With the RPA on the rivals' mixture (on r2SCAN's orbitals), we obtain for ZnC2O4 (P21/c) an energy above the mixture of competing phases (RPA) of 81 meV atom⁻¹.